Within vdW-DF2, AgCuAl₂Se₄ [I-4] is found to have an electron effective mass of 0.09 m_e. magnesium boronitride (Mg₃BN₃) [P4/mmm] was studied in r²SCAN, where its electron effective mass equals 0.30 m_e.